Calculated properties

GGA-PBEsol predicts that NiMoP2 (P-3m1) ((0001) biaxial strain, ε = -1.6%) has a D(E) averaged from about 0.2 eV below to about 0.2 eV above E_F of 0.251 states/eV per atom, an energy difference ΔE with respect to the unstrained lattice of 7.300 meV per atom and an average in-plane stress (tensile positive) of -5.558 GPa.

GGA-PBEsol predicts that ordered NiGa0.4Al0.6 (P4/mmm) has a D(E) averaged from about 0.2 eV below to about 0.2 eV above E_F of 0.420 states/eV per atom.

r²SCAN+rVV10 gives ordered ZrTa0.5Nb0.5N2 (Pmm2) ((001) in-plane biaxial strain of +2%, no out-of-plane cell relaxation) a D(E) averaged from about 0.2 eV below to about 0.2 eV above E_F of 0.323 states/eV per atom.

r²SCAN gives fcc Au ((001) biaxial strain, ε = -2.25%) a D(E) averaged from about 0.2 eV below to about 0.2 eV above E_F of 0.268 states/eV per atom, a mean magnitude of the group velocity on the Fermi surface of 14.33 10⁵ m/s and an average in-plane stress (tensile positive) of -1.692 GPa.

GGA-PBE predicts that AgInV2O6 (P4/mmm) (at 16 GPa) has a D(E) averaged from about 0.2 eV below to about 0.2 eV above E_F of 0.392 states/eV per atom.

GGA-PBEsol predicts that Hf4C3N (R-3m) ((11-20) biaxial strain, ε = +1.2%) has a D(E) averaged from about 0.2 eV below to about 0.2 eV above E_F of 0.156 states/eV per atom, an energy difference ΔE with respect to the unstrained lattice of 6.091 meV per atom and an average in-plane stress (tensile positive) of 6.725 GPa.

GGA-PBEsol predicts that Cr4TaC5 (R-3m) (spin polarisation off) (remark: doubtful) has a D(E) averaged from about 0.2 eV below to about 0.2 eV above E_F of 0.811 states/eV per atom and an energy referenced to the state obtained from a ferromagnetic (FM) initial guess of 23.49 meV per Cr atom.

SCAN predicts that TaRuPb2O6 (P4/mmm) has a D(E) averaged from about 0.2 eV below to about 0.2 eV above E_F of 0.210 states/eV per atom, a spin polarization ratio near the Fermi energy of -93.03 % and a highest spin moment of any atom of 0.768 Bohr magnetons.

r²SCAN gives Bi2In2Pd3 (C2/m) a D(E) averaged from about 0.2 eV below to about 0.2 eV above E_F of 0.404 states/eV per atom.

GGA-PBE predicts that VZrHfSe6 (P3m1) has a D(E) averaged from about 0.2 eV below to about 0.2 eV above E_F of 0.486 states/eV per atom, a spin polarization ratio near the Fermi energy of 35.54 % and a highest spin moment of any atom of 1.714 Bohr magnetons.

PW91 predicts that Fe6GeSi (P4/mmm) (+1% biaxial strain in the (001) plane) has a D(E) averaged from about 0.2 eV below to about 0.2 eV above E_F of 0.740 states/eV per atom, a spin polarization ratio near the Fermi energy of -61.84 % and a highest spin moment of any atom of 2.247 Bohr magnetons.

DFT-LDA predicts that ZrSnSe4 (P2/m) (remark: doubtful: the k-mesh, or the interpolation on it, may be too coarse) has a D(E) averaged from about 0.2 eV below to about 0.2 eV above E_F of 0.262 states/eV per atom.